DFT results

With DFT (r2SCAN), we obtain for the Rb-K-Li-Bi compound Rb3K2LiBi2 in R-3m a V/N of 41.9 Å³ per atom. Calculations on Mg4Hg3CdS2Se6 in Cm with DFT (r2SCAN) yield a V/N of 26.9 Å³ per atom. Calculations on the silver cadmium tin selenide Ag2CdSnSe4 in Aem2 with DFT (PBEsol) yield a V/N of 27.4 Å³ per atom. With SevenNet-0 (machine-learned potential), we obtain for Y4CGa2 in I4/mmm (remark: doubtful: it relaxed to a cell whose proportions differ from the given one's by over 8%) a V/N of 25.1 Å³ per atom. Calculations on the yttrium iridium boride Y2Ir6B in Fm-3m with hybrid DFT (HSE06) yield a V/N of 15.1 Å³ per atom. Calculations on the Nb-Ni compound Nb7Ni in I4/mmm with DFT (PBEsol) yield a V/N of 16.7 Å³ per atom. Calculations on Ga4SbSe3 in I4/mmm with r²SCAN+SOC yield a V/N of 21.3 Å³ per atom. With DFT (PBEsol), we obtain for ordered Cu5Al0.5In0.5 in P-62m a V/N of 12.3 Å³ per atom. Calculations on Fe3Co3Pt2 in Pmm2 with DFT (r2SCAN) yield a V/N of 12.8 Å³ per atom. Calculations on the zirconium nickel gold silicide ZrNiAuSi2 in I-4m2 with SevenNet-0 (machine-learned potential) yield a V/N of 15.7 Å³ per atom. Calculations on CdAgCuSiSe2Te2 in C2 with DFT (PBEsol) yield a V/N of 26.1 Å³ per atom. Calculations on the potassium vanadium bromide K2VBr6 in Fm-3m (no spin) with DFT (PBEsol) yield a V/N of 29.0 Å³ per atom.